CuZn5 (space group R32, rhombohedral) was studied in LDA, where its density of states within about 0.2 eV of the Fermi level equals 0.166 states/eV per atom.
KInSi (space group P-6m2, hexagonal) was studied in LDA (remark: doubtful: the gap is so narrow that the bands may be crossed or inverted), where its calculated smallest direct gap equals 0.338 eV.
TaMoRu4Rh2 (space group P4/mmm) was studied in HSE (remark: doubtful: it includes the strain energy of another functional's geometry), where its formation energy equals -0.29 eV per atom.
Al4Se3S2 (space group C2/m, monoclinic) was studied in r²SCAN-L, where its density of states within about 0.2 eV of the Fermi level equals 0.232 states/eV per atom.
Al2B3N4P (space group Imm2, orthorhombic) was studied in PET-OMAD-S (machine-learned potential) (remark: without LO-TO splitting), where its highest zone-center phonon equals 992 cm⁻¹.
Cs2Hg3Zr2S8 (space group P-1, triclinic) was studied in MACE-MPA-0 (machine-learned potential) (remark: without LO-TO splitting), where its highest zone-center phonon equals 359 cm⁻¹.
EuAg5 (space group F-43m, cubic) was studied in HSE, where its formation energy equals -0.16 eV per atom.
Cd4Zn2Se5Te (space group P3m1, trigonal) (P = 0.5 GPa) was studied in r²SCAN, where its lattice constant a equals 4.247 Å, its lattice constant c equals 21.14 Å, its density equals 5.547 g/cm³ and its mean distance to the nearest neighbour equals 2.587 Å.
Within PET-MAD-S 1.6 (machine-learned potential), Al4BAs5 (space group R3m, rhombohedral) is found to have a lowest optical phonon at the zone centre (negative if imaginary) of 55.41 cm⁻¹.
Within PBEsol+SOC, TaNbCSn (space group P-3m1, trigonal) (constrained to the VNbCSn lattice) is found to have a density of states within about 0.2 eV of the Fermi level of 0.396 states/eV per atom.
K2NiCl4 (space group P4/mmm, tetragonal) (constrained to the K2PtCl4 lattice) was studied in r²SCAN, where its mean distance to the nearest neighbour equals 2.493 Å and its mean distance from the Ni site to its 4 nearest neighbours equals 2.195 Å.
CrCu3 (space group Fm-3m, cubic) was studied in GGA-PBEsol (remark: not the ground state), where its bulk modulus equals 142 GPa.